Calculated properties

[r²SCAN] low-density a-InGaZnO4 model with ρ = 5.53 g·cm⁻³, O atom (bonded to 2 In and 1 Zn; 3.08 Å from the defect) at an O vacancy holding one H (charge -1; as H on metal; the missing O was bonded to 2 In and 1 Ga; nearest metals In at 1.4 Å, In at 2.1 Å, Ga at 2.7 Å, Ga at 3.2 Å and Zn at 3.2 Å) (remark: not checked against measurements; a learned potential made the glass; it may ionize in a larger cell; metals trap two of the electrons, and in HSE06 such forms are almost never as stable as charge +1; without the cell's charged background, about 0.2 eV higher per unit of positive charge; with the core hole its sign may differ): initial-state contribution to the O 1s binding energy shift from the average over O atoms in the defect-free film = -0.37 eV, initial-state O 1s core-level shift (CLS) from the same atom's binding energy in the pristine structure = -0.37 eV